Computed values

| compound | case | method | remark | segregation energy relative to the most stable site in bulk Rh (negative = favourable) [eV] |
|---|---|---|---|---|
| Cu diffusion along the Rh(111)/N-terminated TiN(111) coincidence interface | 16:13 supercell match, relative rotation 13.9°, with the strain (-0.4% and -0.4%) applied to TiN | r2SCAN | this method missed its lab check; an idealized interface | -0.49 |
| phosphorus interfacial diffusion at the coincidence-lattice interface of Rh(111) against O-terminated SiO2 α-quartz (0001) | 13:4 supercell match, relative rotation 13.9°, with the strain (-1.5% and -1.5%) applied to SiO2 | RPBE | the same calculation in r2SCAN missed its lab check; an idealized interface; metastable, as the host can rebuild around the defect | -1.60 |